Calculated properties

## barium manganese ruthenium oxide (Ba3Mn2RuO9) (R3m, #160)
r²SCAN+U results
heat of formation: -2.4 eV/atom

## TbPd2Si2 (I4/mmm)
DFT (PBE) results
heat of formation: -0.9 eV/atom